{"compound": "Si(100)-(2×1):H with one H per dimer atom", "system": "bis(acetylacetonato)dioxomolybdenum adsorbed, lateral cell area: 2.36 nm²", "method": "r²SCAN+rVV10", "change in the surface-normal dipole moment per cell on adsorption, positive if its positive end is on the vacuum side [e Å]": 1.04, "ΔE_ZPE of adsorption [eV]": 0.00, "ΔS_ads^harm at 250 °C, 1 bar [J/(mol K)]": -190}
{"compound": "non-crystalline Si₃N₄ with 4.3 surface NH₂ and 4.3 surface NH per square nanometer", "system": "triisobutylaluminium adsorbed, lateral cell area: 2.33 nm²", "method": "r²SCAN+rVV10", "remark": "one patch of a glass that a learned potential made; the slab has a lower form", "change in the surface-normal dipole moment per cell on adsorption, positive if its positive end is on the vacuum side [e Å]": -0.79, "ΔE_ZPE of adsorption [eV]": 0.05, "ΔS_ads^harm at 250 °C, 1 bar [J/(mol K)]": -229}
{"compound": "bare W(110) surface", "system": "H2 adsorbed on a full inhibitor layer of 2,2,6,6-tetramethyl-3,5-heptanedione (enol) (bound by Hthd → C11H19O2* + ½ H2; 1.3 per nm²), lateral cell area: 1.48 nm²", "method": "r²SCAN+rVV10", "change in the surface-normal dipole moment per cell on adsorption, positive if its positive end is on the vacuum side [e Å]": 0.00, "adsorption-induced work function change [eV]": 0.00, "ΔE_ZPE of adsorption [eV]": 0.04, "ΔS_ads^harm at 250 °C, 1 bar [J/(mol K)]": -64}
{"compound": "bare Pt(111) surface", "system": "H2O adsorbed on a full inhibitor layer of butylphosphonic acid (bound by BuPO3H2 → PC4H10O3* + ½ H2; 4.8 per nm²), lateral cell area: 1.67 nm²", "method": "r²SCAN+rVV10", "change in the surface-normal dipole moment per cell on adsorption, positive if its positive end is on the vacuum side [e Å]": -0.03, "adsorption-induced work function change [eV]": 0.03, "ΔE_ZPE of adsorption [eV]": 0.09, "ΔS_ads^harm at 250 °C, 1 bar [J/(mol K)]": -139}
{"compound": "pristine TiN(100)", "system": "bis(acetylacetonato)dicarbonylruthenium adsorbed, lateral cell area: 1.78 nm²", "method": "r²SCAN+rVV10", "remark": "the adsorbed molecule has a nearly broken bond", "change in the surface-normal dipole moment per cell on adsorption, positive if its positive end is on the vacuum side [e Å]": -0.28, "adsorption-induced work function change [eV]": 0.26, "ΔE_ZPE of adsorption [eV]": -0.10, "ΔS_ads^harm at 250 °C, 1 bar [J/(mol K)]": -229}
{"compound": "bare cubic-phase TaN(100) with a distortion", "system": "(cyclopentadienyl)tris(dimethylamido)hafnium adsorbed, lateral cell area: 1.54 nm²", "method": "r²SCAN+rVV10", "remark": "a structure isn't fully relaxed; includes a rearrangement of the surface; the ideal slab's distortion is peculiar to this cell", "change in the surface-normal dipole moment per cell on adsorption, positive if its positive end is on the vacuum side [e Å]": 0.31, "adsorption-induced work function change [eV]": -0.45, "ΔE_ZPE of adsorption [eV]": 0.14, "ΔS_ads^harm at 250 °C, 1 bar [J/(mol K)]": -301}
{"compound": "bare β-Mo2N(001)", "system": "MoCl5 adsorbed, 1.44 nm² cell", "method": "r²SCAN+rVV10", "remark": "r2SCAN+rVV10's magnetism here may be an artefact; the slab has a lower form", "change in the surface-normal dipole moment per cell on adsorption, positive if its positive end is on the vacuum side [e Å]": -1.06, "adsorption-induced work function change [eV]": 1.31, "ΔE_ZPE of adsorption [eV]": 0.04, "ΔS_ads^harm at 250 °C, 1 bar [J/(mol K)]": -219}
{"compound": "F-terminated amorphous HfO₂ (6.7 F nm⁻²)", "system": "MoOCl4 adsorbed, lateral cell area: 1.19 nm²", "method": "r²SCAN+rVV10", "remark": "one patch of a glass that a learned potential made; the slab has a lower form", "change in the surface-normal dipole moment per cell on adsorption, positive if its positive end is on the vacuum side [e Å]": 0.16, "ΔE_ZPE of adsorption [eV]": 0.03, "ΔS_ads^harm at 250 °C, 1 bar [J/(mol K)]": -187}
{"compound": "hydroxylated h-La₂O₃(0001) with 10.0 OH nm⁻²", "system": "(cyclopentadienyl)tris(dimethylamido)hafnium adsorbed, lateral cell area: 1.20 nm²", "method": "r²SCAN+rVV10", "remark": "includes a rearrangement of the surface; the slab has a lower form; the surface has many forms, and lower ones may exist", "change in the surface-normal dipole moment per cell on adsorption, positive if its positive end is on the vacuum side [e Å]": -0.52, "ΔE_ZPE of adsorption [eV]": 0.13, "ΔS_ads^harm at 250 °C, 1 bar [J/(mol K)]": -290}
{"compound": "methylated amorphous SiO2 (a model of SiOCH), with 2.8 Si-CH3 and 1.4 OH per nm², carrying the product of O-H* + MoCp2H2 → O-MoH2(C5H5)* + CpH", "system": "H2 adsorbed, lateral cell area: 1.45 nm²", "method": "r²SCAN+rVV10", "remark": "one patch of a glass that a learned potential made; the slab may have a lower form", "change in the surface-normal dipole moment per cell on adsorption, positive if its positive end is on the vacuum side [e Å]": 0.05, "ΔE_ZPE of adsorption [eV]": 0.17, "ΔS_ads^harm at 250 °C, 1 bar [J/(mol K)]": -126}
{"compound": "amorphous TiO₂ with 4.1 OH per nm² after the reaction O-H* + Ru(EtCp)(NC4H4) → O-Ru(EtCp)* + pyrrole", "system": "H2 adsorbed, lateral cell area: 1.46 nm²", "method": "r²SCAN+rVV10", "remark": "one patch of a glass that a learned potential made", "change in the surface-normal dipole moment per cell on adsorption, positive if its positive end is on the vacuum side [e Å]": 0.07, "ΔE_ZPE of adsorption [eV]": 0.15, "ΔS_ads^harm at 250 °C, 1 bar [J/(mol K)]": -124}
{"compound": "bare Ru(0001)", "system": "tris(acetylacetonato)iridium adsorbed, 1.57 nm² cell", "method": "r²SCAN+rVV10", "remark": "crowded by its periodic images; the adsorbed molecule has a nearly broken bond", "change in the surface-normal dipole moment per cell on adsorption, positive if its positive end is on the vacuum side [e Å]": 1.48, "adsorption-induced work function change [eV]": -1.74, "ΔE_ZPE of adsorption [eV]": -0.21, "ΔS_ads^harm at 250 °C, 1 bar [J/(mol K)]": -288}
{"compound": "disordered RuO₂ on Ru(0001) with an OH density of 3.8 nm⁻² (ruthenium native-oxide model)", "system": "H2 adsorbed on a full inhibitor layer of aniline (bound by aniline + OH* → C6H6N* + H2O; 3.8 per nm²), lateral cell area: 1.57 nm²", "method": "r²SCAN+rVV10", "remark": "one patch of a glass that a learned potential made", "change in the surface-normal dipole moment per cell on adsorption, positive if its positive end is on the vacuum side [e Å]": -0.01, "adsorption-induced work function change [eV]": 0.00, "ΔE_ZPE of adsorption [eV]": 0.07, "ΔS_ads^harm at 250 °C, 1 bar [J/(mol K)]": -84}
{"compound": "unpassivated (010)-oriented NiSi (Pnma axes, with b the smallest lattice constant)", "system": "MoF6 adsorbed, lateral cell area: 1.13 nm²", "method": "r²SCAN+rVV10", "remark": "a lower, reacted state exists; the adsorbed molecule has a nearly broken bond; the slab has a lower form", "change in the surface-normal dipole moment per cell on adsorption, positive if its positive end is on the vacuum side [e Å]": -0.62, "adsorption-induced work function change [eV]": 1.01, "ΔE_ZPE of adsorption [eV]": -0.01, "ΔS_ads^harm at 250 °C, 1 bar [J/(mol K)]": -149}
{"compound": "wurtzite CoO(0001) with 5.7 bridging OH per nm² (a model of cobalt's native oxide), carrying the product of Mo(CO)6 → Mo(CO)5* + CO", "system": "H2 adsorbed, 1.40 nm² cell", "method": "r²SCAN+rVV10", "change in the surface-normal dipole moment per cell on adsorption, positive if its positive end is on the vacuum side [e Å]": -0.01, "ΔE_ZPE of adsorption [eV]": 0.06, "ΔS_ads^harm at 250 °C, 1 bar [J/(mol K)]": -79}
{"compound": "model native oxide of W (amorphous WO₃, 4.1 OH per nm²) bearing O-MoO₂Br* from O-H* + MoO₂Br₂ → O-MoO₂Br* + HBr", "system": "H2 adsorbed, lateral cell area: 1.46 nm²", "method": "r²SCAN+rVV10", "remark": "one patch of a glass that a learned potential made", "change in the surface-normal dipole moment per cell on adsorption, positive if its positive end is on the vacuum side [e Å]": 0.01, "ΔE_ZPE of adsorption [eV]": 0.05, "ΔS_ads^harm at 250 °C, 1 bar [J/(mol K)]": -69}